Computed values

HSE06 predicts that BaBe₃Te₄ (barium beryllium telluride) (Ama2) has a calculated minimum direct energy gap of 2.54 eV.

HSE06 predicts that LiReO₄ (lithium rhenium oxide) (Cmcm) has a calculated minimum direct energy gap of 5.37 eV.

HSE06 predicts that Lu2TiO5 (P21/m) has a calculated minimum direct energy gap of 5.20 eV.

HSE06 predicts that Ra₅Bi₂O₉Cl₂ (R3̄m) has a calculated minimum direct energy gap of 1.71 eV.